formula  symmetry  system  functional  remark  result
Ca-Al compound CaAl3  No. 225  on the lattice of CaMg3  DFT-r2SCAN  -  mean nearest-neighbour distance 3.227 Å; average of the 8 shortest interatomic distances from the Al site 3.227 Å
Sn5S2Se2Te  No. 160  +2.4% biaxial strain in the (10-10) plane, other dimensions held  DFT-r2SCAN  doubtful: two programs disagree under PBEsol  mean nearest-neighbour distance 2.846 Å; d_min(Sn–first shell) 2.751 Å; first-shell Sn bond distance (max.) 3.420 Å